Relaxed structures from a DFT study of ZrCl4 adsorbed on bare TaC(100)

They can include metastable forms and reference structures, such as a clean host or a free molecule. Learned potentials proposed many of the starting structures, and made any amorphous part.

A slab (C52Cl4Ta52Zr), relaxed in r2SCAN+rVV10 with the first 52 atoms held:
109
Lattice="11.3545 0 0 0 11.3545 0 0 0 28" pbc="T T F"
C 0 0 5
Ta 2.184 0.437 5
C 4.367 0.873 5
Ta 6.551 1.31 5
C 8.734 1.747 5
Ta 10.918 2.184 5
C 1.747 2.62 5
Ta 3.93 3.057 5
C 6.114 3.494 5
Ta 8.298 3.93 5
C 10.481 4.367 5
Ta 1.31 4.804 5
C 3.494 5.241 5
Ta 5.677 5.677 5
C 7.861 6.114 5
Ta 10.044 6.551 5
C 0.873 6.987 5
Ta 3.057 7.424 5
C 5.241 7.861 5
Ta 7.424 8.298 5
C 9.608 8.734 5
Ta 0.437 9.171 5
C 2.62 9.608 5
Ta 4.804 10.044 5
C 6.987 10.481 5
Ta 9.171 10.918 5
Ta 0 0 7.227
C 2.184 0.437 7.227
Ta 4.367 0.873 7.227
C 6.551 1.31 7.227
Ta 8.734 1.747 7.227
C 10.918 2.184 7.227
Ta 1.747 2.62 7.227
C 3.93 3.057 7.227
Ta 6.114 3.494 7.227
C 8.298 3.93 7.227
Ta 10.481 4.367 7.227
C 1.31 4.804 7.227
Ta 3.494 5.241 7.227
C 5.677 5.677 7.227
Ta 7.861 6.114 7.227
C 10.044 6.551 7.227
Ta 0.873 6.987 7.227
C 3.057 7.424 7.227
Ta 5.241 7.861 7.227
C 7.424 8.298 7.227
Ta 9.608 8.734 7.227
C 0.437 9.171 7.227
Ta 2.62 9.608 7.227
C 4.804 10.044 7.227
Ta 6.987 10.481 7.227
C 9.171 10.918 7.227
Ta 2.151 0.432 9.4
Ta 6.609 1.278 9.417
Ta 10.885 2.125 9.418
Ta 3.94 3.07 9.378
Ta 8.303 3.898 9.4
Ta 1.323 4.795 9.378
Ta 5.665 5.687 9.378
Ta 10.039 6.584 9.4
Ta 3.048 7.412 9.378
Ta 7.457 8.357 9.417
Ta 0.378 9.204 9.417
Ta 4.836 10.05 9.4
C 4.369 0.876 9.47
C 8.74 1.732 9.477
C 1.739 2.616 9.47
C 6.119 3.486 9.47
C 10.483 4.365 9.47
C 3.494 5.241 9.467
C 7.859 6.117 9.47
C 0.869 6.996 9.47
C 5.249 7.866 9.47
C 9.601 8.75 9.477
C 2.618 9.606 9.47
C 7.003 10.488 9.477
C 11.339 11.349 9.477
Ta 9.171 10.918 9.687
Ta 4.34 0.891 11.526
Ta 1.753 2.644 11.528
Ta 6.091 3.501 11.528
Ta 10.498 4.395 11.526
Ta 3.494 5.241 11.531
Ta 7.843 6.088 11.526
Ta 0.897 6.982 11.528
Ta 5.234 7.838 11.528
Ta 2.647 9.591 11.525
Ta 0.08 0.006 11.67
C 2.21 0.442 11.687
C 6.531 1.329 11.685
Ta 8.729 1.827 11.67
C 10.937 2.204 11.685
C 3.932 3.061 11.709
C 8.293 3.957 11.687
C 1.314 4.803 11.709
C 5.674 5.679 11.708
C 10.049 6.525 11.687
C 3.055 7.421 11.708
C 7.405 8.279 11.685
Ta 9.613 8.655 11.67
C 0.456 9.153 11.685
C 4.778 10.04 11.687
Ta 6.908 10.476 11.67
C 9.171 10.919 11.841
Zr 9.17 10.921 13.948
Cl 0.246 0.047 14.284
Cl 8.689 1.996 14.284
Cl 9.652 8.493 14.286
Cl 6.741 10.438 14.284

A slab (C52Cl4Ta52Zr), relaxed in rev-vdW-DF2 with the first 52 atoms held:
109
Lattice="11.3795 0 0 0 11.3795 0 0 0 28.0616" pbc="T T F"
C 0 0 5.011
Ta 2.189 0.438 5.011
C 4.377 0.875 5.011
Ta 6.565 1.313 5.011
C 8.753 1.751 5.011
Ta 10.942 2.189 5.011
C 1.751 2.626 5.011
Ta 3.939 3.064 5.011
C 6.128 3.502 5.011
Ta 8.316 3.939 5.011
C 10.504 4.377 5.011
Ta 1.313 4.815 5.011
C 3.502 5.253 5.011
Ta 5.69 5.69 5.011
C 7.878 6.128 5.011
Ta 10.066 6.565 5.011
C 0.875 7.002 5.011
Ta 3.064 7.44 5.011
C 5.253 7.878 5.011
Ta 7.44 8.316 5.011
C 9.629 8.753 5.011
Ta 0.438 9.191 5.011
C 2.626 9.629 5.011
Ta 4.815 10.066 5.011
C 7.002 10.504 5.011
Ta 9.191 10.942 5.011
Ta 0 0 7.243
C 2.189 0.438 7.243
Ta 4.377 0.875 7.243
C 6.565 1.313 7.243
Ta 8.753 1.751 7.243
C 10.942 2.189 7.243
Ta 1.751 2.626 7.243
C 3.939 3.064 7.243
Ta 6.128 3.502 7.243
C 8.316 3.939 7.243
Ta 10.504 4.377 7.243
C 1.313 4.815 7.243
Ta 3.502 5.253 7.243
C 5.69 5.69 7.243
Ta 7.878 6.128 7.243
C 10.066 6.565 7.243
Ta 0.875 7.002 7.243
C 3.064 7.44 7.243
Ta 5.253 7.878 7.243
C 7.44 8.316 7.243
Ta 9.629 8.753 7.243
C 0.438 9.191 7.243
Ta 2.626 9.629 7.243
C 4.815 10.066 7.243
Ta 7.002 10.504 7.243
C 9.191 10.942 7.243
Ta 2.159 0.431 9.422
Ta 6.617 1.284 9.438
Ta 10.913 2.136 9.438
Ta 3.947 3.073 9.403
Ta 8.322 3.91 9.422
Ta 1.323 4.807 9.403
Ta 5.68 5.697 9.403
Ta 10.06 6.594 9.422
Ta 3.056 7.431 9.403
Ta 7.469 8.367 9.438
Ta 0.386 9.22 9.438
Ta 4.844 10.072 9.422
C 4.379 0.877 9.49
C 8.759 1.738 9.493
C 1.744 2.622 9.491
C 6.132 3.494 9.491
C 10.506 4.374 9.49
C 3.501 5.252 9.489
C 7.876 6.13 9.49
C 0.871 7.01 9.491
C 5.259 7.882 9.491
C 9.623 8.766 9.493
C 2.624 9.626 9.49
C 7.016 10.51 9.493
C 11.366 11.374 9.493
Ta 9.191 10.942 9.678
Ta 4.353 0.891 11.555
Ta 1.758 2.647 11.558
Ta 6.106 3.508 11.558
Ta 10.52 4.4 11.555
Ta 3.501 5.252 11.561
Ta 7.862 6.103 11.555
Ta 0.897 6.995 11.558
Ta 5.245 7.857 11.558
Ta 2.65 9.612 11.555
Ta 0.073 0.006 11.689
C 2.214 0.442 11.712
C 6.546 1.331 11.708
Ta 8.747 1.824 11.689
C 10.96 2.207 11.708
C 3.941 3.067 11.733
C 8.312 3.964 11.712
C 1.317 4.812 11.733
C 5.686 5.691 11.733
C 10.071 6.54 11.712
C 3.062 7.437 11.733
C 7.422 8.297 11.708
Ta 9.635 8.68 11.689
C 0.456 9.173 11.708
C 4.789 10.062 11.712
Ta 6.929 10.498 11.689
C 9.191 10.942 11.844
Zr 9.191 10.942 13.963
Cl 0.244 0.045 14.307
Cl 8.708 1.995 14.307
Cl 9.674 8.51 14.307
Cl 6.759 10.458 14.307

A slab (C52Cl4Ta52Zr), relaxed in vdW-DF2 with the first 52 atoms held:
109
Lattice="11.6168 0 0 0 11.6168 0 0 0 28.6468" pbc="T T F"
C 0 0 5.116
Ta 2.235 0.447 5.116
C 4.468 0.893 5.116
Ta 6.702 1.34 5.116
C 8.936 1.787 5.116
Ta 11.17 2.235 5.116
C 1.787 2.68 5.116
Ta 4.021 3.128 5.116
C 6.255 3.575 5.116
Ta 8.49 4.021 5.116
C 10.723 4.468 5.116
Ta 1.34 4.915 5.116
C 3.575 5.362 5.116
Ta 5.808 5.808 5.116
C 8.043 6.255 5.116
Ta 10.276 6.702 5.116
C 0.893 7.148 5.116
Ta 3.128 7.596 5.116
C 5.362 8.043 5.116
Ta 7.596 8.49 5.116
C 9.83 8.936 5.116
Ta 0.447 9.383 5.116
C 2.68 9.83 5.116
Ta 4.915 10.276 5.116
C 7.148 10.723 5.116
Ta 9.383 11.17 5.116
Ta 0 0 7.394
C 2.235 0.447 7.394
Ta 4.468 0.893 7.394
C 6.702 1.34 7.394
Ta 8.936 1.787 7.394
C 11.17 2.235 7.394
Ta 1.787 2.68 7.394
C 4.021 3.128 7.394
Ta 6.255 3.575 7.394
C 8.49 4.021 7.394
Ta 10.723 4.468 7.394
C 1.34 4.915 7.394
Ta 3.575 5.362 7.394
C 5.808 5.808 7.394
Ta 8.043 6.255 7.394
C 10.276 6.702 7.394
Ta 0.893 7.148 7.394
C 3.128 7.596 7.394
Ta 5.362 8.043 7.394
C 7.596 8.49 7.394
Ta 9.83 8.936 7.394
C 0.447 9.383 7.394
Ta 2.68 9.83 7.394
C 4.915 10.276 7.394
Ta 7.148 10.723 7.394
C 9.383 11.17 7.394
Ta 2.195 0.439 9.614
Ta 6.777 1.298 9.641
Ta 11.127 2.159 9.641
Ta 4.03 3.143 9.582
Ta 8.498 3.982 9.614
Ta 1.356 4.906 9.582
Ta 5.793 5.817 9.582
Ta 10.268 6.741 9.614
Ta 3.119 7.58 9.582
Ta 7.638 8.565 9.641
Ta 0.372 9.426 9.641
Ta 4.954 10.285 9.614
C 4.468 0.897 9.701
C 8.944 1.768 9.71
C 1.777 2.677 9.706
C 6.259 3.565 9.705
C 10.727 4.469 9.701
C 3.574 5.362 9.705
C 8.039 6.255 9.701
C 0.889 7.159 9.706
C 5.372 8.047 9.706
C 9.821 8.956 9.71
C 2.681 9.826 9.701
C 7.169 10.732 9.71
C 11.597 11.608 9.71
Ta 9.383 11.17 9.968
Ta 4.425 0.922 11.795
Ta 1.788 2.717 11.8
Ta 6.219 3.575 11.8
Ta 10.751 4.511 11.795
Ta 3.574 5.362 11.807
Ta 8.014 6.213 11.795
Ta 0.93 7.148 11.8
Ta 5.361 8.006 11.8
Ta 2.723 9.802 11.795
Ta 0.117 0 11.95
Ta 8.936 1.904 11.95
Ta 9.83 8.819 11.95
Ta 7.032 10.724 11.95
C 2.264 0.453 11.957
C 6.681 1.361 11.958
C 11.19 2.255 11.958
C 4.022 3.132 11.974
C 8.483 4.051 11.957
C 1.345 4.915 11.974
C 5.804 5.809 11.974
C 10.282 6.673 11.957
C 3.127 7.591 11.974
C 7.576 8.468 11.958
C 0.468 9.363 11.958
C 4.885 10.271 11.957
C 9.383 11.17 12.168
Zr 9.383 11.171 14.297
Cl 0.248 0.04 14.657
Cl 8.897 2.036 14.656
Cl 9.868 8.689 14.657
Cl 6.9 10.686 14.657
